With PET-OMAD-S (machine-learned potential), we obtain for cubic cadmium mercury oxide CdHg3O4 (space group Pm-3m) a maximum zone-centre phonon frequency ω_max of the modelled cell of 328.2 cm^-1.